Simulation summary

Q: What does LDA give for Mg-doped polar orthorhombic HfO₂ (Pca2₁) with Mg on 3.12% of cation sites and charge-compensating vacancies on 1.56% of O sites (stress-free, one quasi-random Hf31MgO63 cell, uniform polarization reversal through the tetragonal structure) (remark: the same calculation in r2SCAN+rVV10 missed its lab check; real films switch at far lower fields)?
A: The homogeneous-switching coercive field from the path's steepest slope, forward is 15.4 MV/cm and the Ec (intrinsic, max. path slope, backward) is 13.8 MV/cm.

Task: estimate the r2SCAN-D4/SMD//B3LYP-D4 result for the aqueous cleavage of the Si-C bond of Si(OH)3-CH2OH (a cluster model of a low-k film, as made or after a plasma) by HF (3 further explicit waters, etchant at 1 mol/L, an alternative to the lowest path found, associative path) (remark: this method missed its lab check).
Answer: effective activation Gibbs energy at 25 °C (maximum rise above the lowest preceding minimum, reactants included) 141.7 kJ mol⁻¹

Q: What does PBEsol + Landauer transport give for zinc on the Ru sublattice at the Σ3 (112)[1-10] symmetric tilt grain boundary in RuAl with the CsCl structure (4.59 solute atoms per nm²) (remark: the same calculation in r2SCAN missed its lab check on pure metals' clean boundaries; the solute changed the boundary's structure; may not be converged)?
A: The change in specific resistance relative to the clean grain boundary is 1.03 fΩ m², the area-specific resistance is 1.65 fΩ m², the mean probability of electron backscattering at the interface is 69.4 % and the Landauer conductance per unit area is 0.4191 ×10¹⁵ S/m².

Q: What does harmonic transition-state theory on RPBE//rev-vdW-DF2 give for the reaction N2H4* → NH2NH* + H* on Mo(110) precovered with 1.7 (CH3)3CN per nm² (1.75 nm² cell) (remark: any barrier to entering the layer is left out)?
A: The log₁₀ of the reaction probability per gas-surface collision at 300 °C, without blocking by the layer is -2.3.

Q: What does PBEsol give for V_O-mediated Cl_O diffusion in cassiterite (SnO₂) (path: the lowest for long-range travel, charge +3) (remark: not checked against measurements)?
A: The barrier height for migration is 1.66 eV.

Task: estimate the harmonic transition-state theory on optB88-vdW//rev-vdW-DF2 result for O₂* → 2 O* on EtCp-precovered Rh(111) (1.9 EtCp/nm²) (1.57 nm² cell) (remark: the same calculation in rev-vdW-DF2 missed its lab check on clean surfaces' barriers; any barrier to entering the layer is left out).
Answer: log₁₀ of the reaction probability per gas-surface collision at 300 °C, without blocking by the layer 0.0

Task: estimate the r2SCAN result for a Zn atom (bonded to 4 O; to 5 O without the defect; 2.21 Å from the defect) at an O vacancy holding two H (charge +2; as one H on metal and a hydroxyl; the missing O was bonded to 1 Ga and 3 Zn; nearest metals Ga at 1.7 Å, Zn at 2.1 Å, Zn at 2.2 Å, Zn at 2.7 Å and Ga at 3.0 Å) in amorphous In-Ga-Zn oxide (In:Ga:Zn = 1:3:2) (remark: not checked against measurements; a learned potential made the glass; includes a lasting rearrangement of the glass; without the cell's charged background, about 0.2 eV higher per unit of positive charge; with the core hole its sign may differ).
Answer: initial-state contribution to the Zn 1s binding energy shift from the average over Zn atoms in the defect-free film 0.44 eV and initial-state contribution to the Zn 1s binding energy shift, referenced to the same atom with no defect present 0.96 eV

Task: estimate the r2SCAN with half a core hole result for the mean spectrum of 8 random O atoms in amorphous In-Ga-Zn oxide (In:Ga:Zn = 5:1:3) (defect-free, quenched sample 1, 1 eV broadening, energy scale calibrated to ZnO's measured peak) (remark: not checked against measurements; a learned potential made the glass).
Answer: O K-edge XAS peak cross-section (1st of 2 peaks) 0.99 Mb and O K-edge absorption cross section at the 2nd of 2 peaks 0.91 Mb

Q: What does transition-state theory on optB88-vdW//r2SCAN+rVV10 give for trimethylaluminium adsorbed on TiN(111) with a full monolayer of O at the next-layer N lattice sites and 1/3 ML H bonded to O (0.93 nm² cell, gas at 10 Pa) (remark: not checked against measurements)?
A: The log10 θ_mol,eq (fractional, non-reactive) at 250 °C is -0.5.

Task: estimate the PBEsol + transition-state theory with r2SCAN vibrations result for the scandium silicide ScSi [No. 63] (0.2 at.% excess Sc) (remark: the same calculation in r2SCAN missed its lab check on diffusion in compounds; a lower path may exist).
Answer: Ea of the net-transport (non-tracer) diffusivity of Sc along b at 300 °C 3.68 eV, log10 of the mass-transport (non-tracer) diffusion coefficient of Sc along the b axis in cm²/s at 100 °C -51.9, log10 of the mass-transport (non-tracer) diffusion coefficient of Sc along the b axis in cm²/s at 300 °C -34.6 and log10 of the mass-transport (non-tracer) diffusion coefficient of Sc along the b axis in cm²/s at 400 °C -29.8

Task: estimate the r2SCAN-D4//ωB97X-D3(BJ) result for the fragmentation of an isolated Ru(CO)₃(PH₃) molecule into Ru(CO)₃⁻ and PH₃ upon electron attachment (remark: not checked against measurements).
Answer: thermochemical threshold at 0 K -0.40 eV

Q: What does r2SCAN+rVV10 give for the band of the Si-H stretch of SiH bonded to three Si (3 modes per cell) at the reacting site after the step AsH3(g) → AsH2* + H* (at two bonded surface atoms (bare Si and bare Si)) on otherwise H-covered Si(110) (1.3 nm² cell) (remark: the product may have lower forms)?
A: The intensity-weighted harmonic frequency ΣI_iω_i/ΣI_i is 2158 cm-1, the anharmonic wavenumber ν̃_anh (Morse approximation) is 2079 cm-1 and the harmonic wavenumber ν̃ of the deuterated analogue (D instead of H) is 1550 cm-1.